1. Pt2ScSrZn (I-4m2): PET-MAD-S 1.6 (machine-learned potential) lowest q = 0 optical phonon frequency ν_opt (minus sign if imaginary) 84.42 cm^-1
2. Al3IrNi2Y3(10-10) surface (P-62m), 6.0 Å film: r2SCAN+rVV10 vacuum work function 2.95 eV